Computed values

We ran RPBE on a single Cu adatom on W(110) with Ga in a quarter of its top layer (remark: not checked against measurements; the added element's arrangement is assumed) and found that its lowest hopping diffusion barrier is 0.520 eV and its adatom–substrate atom exchange barrier is 0.864 eV.
We ran RPBE on a lone Ru ad-atom on Cu(110) (remark: the same calculation in r2SCAN+rVV10 missed its lab check on barriers; the adatom is metastable, as it's lower once it enters or rearranges the surface) and found that its lowest hopping diffusion barrier is 0.397 eV, its hopping diffusion barrier E_hop along the next-easiest direction after the easiest is 1.752 eV and its adatom–substrate atom exchange barrier is 0.301 eV.
When a single Mo adatom on a 1-ML pseudomorphic Rh overlayer on Ru(0001) is calculated with RPBE (remark: not checked against measurements; the added element's arrangement is assumed), the lowest hopping diffusion barrier is 0.500 eV.
When a lone Rh ad-atom on Mo(110) is calculated with r2SCAN+rVV10 (remark: this method missed its lab check on barriers), the lowest hopping diffusion barrier is 0.657 eV.